Relaxed structures from a DFT study of C on As's site next to interstitial H in BAs (F-43m)

They can include metastable forms, forms that only their symmetry keeps from distorting, and reference structures, such as a clean host or a free molecule. Many lattices were held, and may come from another functional. Learned potentials proposed many of the starting structures, and made any amorphous part.

A supercell with the defect (107 As, 108 B, 1 C and 1 H atoms), relaxed in r2SCAN:
217
Lattice="0 14.3535 0 -14.3535 0 0 0 0 14.3535" pbc="T T T"
B -9.568 0 0
B -4.783 -0.001 0.001
B -7.173 2.389 0
B -2.389 2.381 0.007
B -4.781 4.779 0.002
B 0 4.785 0
B -11.964 7.18 0
B -7.171 7.182 0.002
B -2.392 7.177 0.005
B -9.574 9.572 0.002
B -4.77 9.584 0.009
B -0.001 9.57 0.001
B -11.972 11.965 0.006
B -7.176 11.961 0.005
B -2.271 12.082 0.239
H -0.693 13.665 0.691
As -3.535 1.12 1.194
As -13.133 1.221 1.198
As -8.372 1.194 1.197
As -10.756 3.597 1.195
As -5.962 3.565 1.197
As -1.196 3.583 1.195
As -13.16 5.982 1.197
As -8.369 5.985 1.198
As -3.589 5.977 1.199
As -10.788 8.392 1.197
As -5.974 8.379 1.204
As -1.203 8.375 1.203
As -13.233 10.819 1.194
As -8.377 10.764 1.199
As -3.58 10.774 1.231
As -10.77 13.158 1.196
As -5.978 13.151 1.203
C -1.401 12.953 1.401
B -0.238 12.082 2.271
B -2.271 14.114 2.271
B -9.571 2.389 2.391
B -4.748 2.351 2.387
B -0.007 2.381 2.389
B -11.965 4.782 2.391
B -7.17 4.772 2.391
B -2.392 4.779 2.392
B -9.581 7.184 2.391
B -4.788 7.169 2.396
B -0.005 7.177 2.392
B -12.002 9.605 2.387
B -7.184 9.565 2.396
B -2.41 9.553 2.41
B -4.8 11.943 2.41
B -9.575 11.962 2.392
B -11.972 14.347 2.389
B -7.176 14.349 2.392
As -1.194 1.12 3.535
As -13.233 13.159 3.535
As -10.773 1.191 3.586
As -5.971 1.185 3.585
As -13.163 3.58 3.586
As -8.373 3.582 3.587
As -3.583 3.57 3.582
As -10.772 5.981 3.587
As -5.983 5.97 3.59
As -1.199 5.976 3.589
As -13.169 8.382 3.585
As -8.383 8.371 3.59
As -3.599 8.357 3.599
As -10.783 10.771 3.582
As -5.996 10.754 3.599
As -1.231 10.774 3.58
As -3.58 13.122 3.58
As -8.377 13.155 3.589
B -2.387 2.352 4.748
B -12.002 11.966 4.748
B -0.001 -0.001 4.783
B -11.964 2.389 4.784
B -7.172 2.386 4.779
B -9.57 4.784 4.781
B -4.781 4.773 4.781
B -0.002 4.779 4.781
B -11.968 7.182 4.779
B -7.181 7.173 4.784
B -2.396 7.169 4.788
B -9.58 9.572 4.781
B -4.792 9.561 4.792
B -0.009 9.583 4.77
B -2.41 11.943 4.8
B -7.184 11.957 4.788
B -4.77 14.344 4.77
B -9.574 14.351 4.781
As -13.163 1.191 5.978
As -8.372 1.191 5.976
As -3.585 1.185 5.971
As -10.766 3.587 5.977
As -5.98 3.581 5.979
As -1.197 3.565 5.962
As -13.162 5.981 5.975
As -8.375 5.978 5.981
As -3.59 5.97 5.982
As -10.772 8.374 5.979
As -5.987 8.366 5.987
As -1.204 8.379 5.974
As -13.169 10.769 5.971
As -8.383 10.764 5.982
As -3.599 10.754 5.996
As -5.974 13.149 5.974
As -10.788 13.157 5.962
As -1.203 13.15 5.978
B -11.964 0 7.173
B -9.566 2.392 7.172
B -4.779 2.386 7.172
B 0 2.389 7.173
B -11.961 4.787 7.172
B -7.175 4.783 7.175
B -2.391 4.772 7.17
B -9.571 7.178 7.175
B -4.784 7.173 7.181
B -0.002 7.182 7.171
B -11.968 9.574 7.172
B -7.181 9.569 7.181
B -2.396 9.565 7.184
B -9.581 11.962 7.17
B -4.788 11.957 7.184
B -0.005 11.961 7.176
B -2.393 14.349 7.176
B -7.171 14.351 7.171
As -10.762 1.196 8.365
As -5.976 1.191 8.372
As -1.197 1.194 8.372
As -13.158 3.591 8.365
As -8.371 3.587 8.371
As -3.587 3.582 8.372
As -10.766 5.982 8.371
As -5.981 5.978 8.375
As -1.198 5.985 8.369
As -13.163 8.378 8.372
As -8.375 8.373 8.375
As -3.59 8.371 8.383
As -10.771 10.766 8.372
As -5.983 10.764 8.383
As -1.199 10.764 8.377
As -13.159 13.156 8.372
As -8.369 13.155 8.369
As -3.589 13.155 8.377
B -9.562 0.004 9.562
B 0 0 9.568
B -11.955 2.398 9.559
B -7.172 2.392 9.566
B -2.391 2.389 9.571
B -14.35 4.791 9.562
B -9.566 4.787 9.566
B -4.781 4.784 9.57
B -11.961 7.182 9.566
B -7.175 7.178 9.571
B -2.391 7.184 9.581
B -9.57 9.572 9.57
B -4.781 9.572 9.58
B -0.002 9.572 9.574
B -11.965 11.963 9.571
B -7.17 11.962 9.581
B -2.392 11.962 9.575
B -4.781 14.351 9.574
As -13.151 1.203 10.752
As -8.365 1.196 10.762
As -3.586 1.191 10.773
As -10.761 3.593 10.761
As -5.978 3.587 10.766
As -1.195 3.597 10.756
As -13.158 5.988 10.762
As -8.371 5.982 10.766
As -3.587 5.981 10.772
As -10.766 8.376 10.766
As -5.98 8.374 10.772
As -1.197 8.392 10.788
As -13.163 10.767 10.773
As -8.373 10.766 10.771
As -3.583 10.771 10.783
As -10.756 13.158 10.756
As -5.962 13.157 10.788
As -1.196 13.158 10.77
B -11.943 0.017 11.943
B -14.337 2.411 11.942
B -7.173 0 11.964
B -9.559 2.398 11.955
B -4.784 2.389 11.964
B -11.955 4.795 11.955
B -7.172 4.787 11.961
B -2.391 4.783 11.965
B -9.566 7.182 11.961
B -4.78 7.182 11.968
B 0 7.18 11.964
B -11.964 9.57 11.964
B -7.172 9.574 11.967
B -2.387 9.605 12.002
B -9.571 11.963 11.965
B -4.748 11.966 12.002
B -0.007 11.965 11.972
B -2.389 14.347 11.972
As -1.198 1.221 13.132
As -13.133 13.155 13.133
As -10.752 1.203 13.151
As -5.978 1.191 13.162
As -13.151 3.601 13.151
As -8.365 3.592 13.158
As -3.586 3.58 13.163
As -10.762 5.988 13.158
As -5.976 5.981 13.162
As -1.197 5.982 13.159
As -13.162 8.375 13.162
As -8.373 8.378 13.162
As -3.585 8.382 13.169
As -10.773 10.767 13.163
As -5.971 10.769 13.169
As -1.194 10.819 13.233
As -8.372 13.156 13.159
As -3.535 13.159 13.233
B -14.227 0.127 14.227
B -11.943 2.411 14.337
B -9.562 4.791 14.35
